- O_i in amorphous InGaZnO4 generated with a cooling rate of 270 K/ps: HSE06 (relaxed in HSE06) (remark: a learned potential made the glass; not checked against measurements, and a related check on crystals missed) standard deviation over sites of the effective correlation energy U 0.40 eV